First-principles data

Task: estimate the r2SCAN result for a neutral Se vacancy (4-fold site) in monoclinic Rb2Se5 (space group No. 12) (28-atom cell, Se-rich).
Answer: formation energy 1.09 eV

Task: estimate the PBEsol result for a neutral N vacancy (4-fold site) in ScAlN2 (space group Pmc21) (32-atom cell, from the pure elements).
Answer: formation energy 4.05 eV

Task: estimate the r2SCAN result for neutral antisite Te on the Hg sublattice (site 2 of 4) in monoclinic Hg6SeTe5 (space group No. 3) (24-atom cell, from the pure elements).
Answer: formation energy 1.53 eV

Task: estimate the SevenNet-0 (machine-learned potential) result for a neutral Ta vacancy in orthorhombic C4Si3Ta (space group No. 38) (32-atom cell, from the pure elements).
Answer: formation energy 5.51 eV

Q: What does MS-PBEl give for a neutral Nb vacancy (site 1 of 2) in rhombohedral C3NNb6 (space group No. 146) (40-atom cell, from the pure elements) (remark: doubtful: it includes the strain energy of another functional's geometry)?
A: The formation energy is 4.31 eV.

Q: What does PET-OMAD-S (machine-learned potential) give for a neutral Bi vacancy in tetragonal AgBiLa2 (space group No. 123) (32-atom cell, from the pure elements)?
A: The formation energy is 2.59 eV.

Task: estimate the PBEsol result for neutral antisite Ta on the W sublattice in orthorhombic HfSi2TaW2 (space group No. 42) (36-atom cell, from the pure elements).
Answer: formation energy -0.67 eV

Q: What does SevenNet-l3i5 (machine-learned potential) give for a neutral Ca-on-Au antisite (3-fold site) in Ca2Au3Sn2 (space group C2/m) (42-atom cell, from the pure elements)?
A: The formation energy is 0.22 eV.

Q: What does r2SCAN give for a neutral C interstitial in HfTi2Ge2 (space group P4/mbm) (30-atom cell, from the pure elements)?
A: The formation energy is 0.05 eV.

Q: What does PBEsol give for a neutral Cd vacancy (site 2 of 3) in monoclinic Cd6S5Se (space group No. 5) (36-atom cell, from the pure elements) (remark: doubtful: it relaxed to a cell whose proportions differ from the given one's by over 8%)?
A: The formation energy is 3.94 eV.

Task: estimate the HSE06 result for a neutral Sc vacancy (15-fold site) in orthorhombic OPdSc3 (space group No. 63) (30-atom cell, from the pure elements) (remark: doubtful: it includes the strain energy of another functional's geometry).
Answer: formation energy 2.06 eV

Q: What does r2SCAN+D3(BJ) give for a neutral Ba vacancy in hexagonal BaRuY3 (space group No. 194) (30-atom cell, from the pure elements) (remark: doubtful: it includes the strain energy of another functional's geometry)?
A: The formation energy is 1.82 eV.

Task: estimate the mBEEF result for a neutral Pt vacancy (site 2 of 2) in trigonal Pt2SSe7Ti2 (space group No. 156) (36-atom cell, from the pure elements) (remark: doubtful: it includes the strain energy of another functional's geometry).
Answer: formation energy 3.42 eV

Task: estimate the PBEsol result for neutral C in an interstitial position in tetragonal Pd6TaTe (space group No. 123) (32-atom cell, from the pure elements).
Answer: formation energy 2.46 eV

Q: What does HSE06 give for neutral antisite Co on the Ti sublattice in cubic Al16Co7Ti6 (space group No. 225) (29-atom cell, from the pure elements) (remark: doubtful: it includes the strain energy of another functional's geometry)?
A: The formation energy is 0.85 eV.

Task: estimate the r2SCAN+D3(BJ)-ATM result for neutral interstitial Rb in tetragonal C2CuRb (space group No. 131) (32-atom cell, from the pure elements).
Answer: formation energy 0.08 eV

Task: estimate the MS1 result for a neutral Hg vacancy (site 2 of 3) in trigonal CdHgSe2 (space group No. 156) (36-atom cell, from the pure elements) (remark: doubtful: it includes the strain energy of another functional's geometry).
Answer: formation energy 2.35 eV

Q: What does LDA give for neutral interstitial Hg in rhombohedral Cd5Hg3S4Se4 (space group No. 160) (48-atom cell, from the pure elements) (remark: doubtful: it includes the strain energy of another functional's geometry)?
A: The formation energy is 1.37 eV.

Q: What does PET-OMat-S (machine-learned potential) give for neutral antisite N on the C sublattice in trigonal C6FeMn2N6 (space group No. 162) (30-atom cell, from the pure elements)?
A: The formation energy is 0.18 eV.

Task: estimate the MACE-MPA-0 (machine-learned potential) result for neutral H in an interstitial position in rhombohedral Cu3KNa2P2 (space group No. 166) (32-atom cell, from the pure elements).
Answer: formation energy 0.47 eV

Q: What does PBEsol give for neutral antisite Ir on the Mn sublattice in tetragonal Ir3Mn (space group No. 139) (32-atom cell, Ir-rich)?
A: The formation energy is 0.12 eV.

Q: What does HSE06 give for a neutral Ni-on-Pd antisite in WPdNi4 (space group F-43m) (24-atom cell, from the pure elements) (remark: doubtful: it includes the strain energy of another functional's geometry)?
A: The formation energy is 0.71 eV.

Task: estimate the PBEsol result for neutral H in an interstitial position in tetragonal Ir3Mg (space group No. 139) (32-atom cell, Ir-rich).
Answer: formation energy 0.19 eV

Task: estimate the r2SCAN result for neutral antisite Zn on the Ni sublattice in monoclinic Ni4YZn8 (space group No. 12) (26-atom cell, from the pure elements).
Answer: formation energy 0.24 eV